First-principles data

With r²SCAN+rVV10, we obtain for Mg-Si co-doped wurtzite AlN with 8.33% Mg and 8.33% Si on the cation sites ((0001) film, +2% biaxial strain, Al40Mg4Si4N48 SQS cell, homogeneous polarization switching via the h-BN-like structure) (remark: not checked against measurements) a ferroelectric switching barrier of 276.0 meV per formula unit, an energy of the switched state referenced to the as-built state, dopants staying on the same sites of 2.2 meV per formula unit and a ½ΔP on switching, c-axis component of 125.8 μC cm⁻². With r²SCAN+rVV10, we obtain for the polar o-phase of Hf0.5Zr0.5O2 (Pca2₁) ((101) film biaxially strained by -2%, one Hf16Zr16O64 SQS, P reversal in 32 f.u., lowest path found, path unconstrained) (remark: not checked against measurements) a ferroelectric switching barrier of 33.1 meV per formula unit. Calculations on polar orthorhombic (Pca21) HfO2 with uncompensated vacancies on 1.56% of the O sites ((001) film at 0% biaxial strain, Hf32O63 cell, uniform polarization reversal with oxygen crossing the cation planes, through Pbcm) with DFT (LDA) (remark: not checked against measurements) yield a ferroelectric switching barrier of 153.7 meV per formula unit, an energy of the switched state referenced to the as-built state, dopants staying on the same sites of 0.1 meV per formula unit and a ½ΔP on switching, c-axis component of 66.6 μC cm⁻². With HSE06 on r²SCAN+rVV10 geometries, we obtain for wurtzite GaN with Be on 4.17% of the cation sites and Sn on 4.17% of the cation sites (stress-free, one quasi-random Ga44Be2Sn2N48 cell, lowest unconstrained path found for polarization reversal in 48 formula units) (remark: not checked against measurements) a ferroelectric switching barrier of 106.3 meV per formula unit. Calculations on polar orthorhombic (Pca21) HfO2 with Y on 6.25% of the cation sites and compensating vacancies on 1.56% of the O sites ((001) film at -2% biaxial strain, one quasi-random Hf30Y2O63 cell, lowest unconstrained path found for polarization reversal in 32 formula units) with r²SCAN+rVV10 (remark: not checked against measurements; the path passes a structure below both polar states) yield a ferroelectric switching barrier of 30.4 meV per formula unit. Calculations on In-La co-doped wurtzite AlN with 8.33% In and 8.33% La on the cation sites (stress-free, single Al40In4La4N48 special quasirandom structure, lowest-barrier path found without constraints for polarization reversal in 48 formula units) with DFT-PBEsol (remark: not checked against measurements) yield a ferroelectric switching barrier of 70.7 meV per formula unit. With DFT (LDA), we obtain for Mg-doped wurtzite BeO with Mg on 8.33% of cation sites (stress-free, one Be44Mg4O48 SQS, homogeneous ferroelectric reversal along the path through the layered-hexagonal nonpolar reference) (remark: not checked against measurements) a ferroelectric switching barrier of 299.0 meV per formula unit and an energy of the switched state referenced to the as-built state, dopants staying on the same sites of 0.3 meV per formula unit. With DFT-PBEsol, we obtain for Pca2₁ HfO2 with 6.25% Sc on cation sites, compensated by vacancies on 1.56% of O sites (film orientation (111), biaxial strain +3%, one Hf30Sc2O63 SQS, switching path: uniform, polar ↔ spacer layer swap) (remark: not checked against measurements) a ferroelectric switching barrier of 51.2 meV per formula unit, an energy of the switched state referenced to the as-built state, dopants staying on the same sites of 0.1 meV per formula unit and a ½ΔP on switching, c-axis component of 39.8 μC cm⁻².